Computed values

With r2SCAN, we obtain for Bi2InPd7Te2 [I4/mmm] a real relative permittivity (n² − k²) at 633 nm of -12 and an imaginary permittivity ε″ at 633 nm of 16. With r2SCAN+rVV10, we obtain for HgCs2TeBr6 [Fm-3m] a real relative permittivity (n² − k²) at 633 nm of -3.8 and an imaginary permittivity ε″ at 633 nm of 2.9. With r2SCAN, we obtain for CuAl2 (copper dialuminide) [I4_1/amd] an ε″ (interband, 0.5 eV) of 53, an ε″ (interband, 0.75 eV) of 43, an ε″ (interband, 1 eV) of 65, an ε″ (interband, 1.25 eV) of 58, an ε″ (interband, 1.5 eV) of 39 and an ε″ (interband, 2 eV) of 32. Calculations on ZnRh5 [P4/mmm] with r2SCAN yield a 450 nm reflectance of 73 %, a 550 nm reflectance of 77 %, a 633 nm reflectance of 78 % and a 650 nm reflectance of 78 %.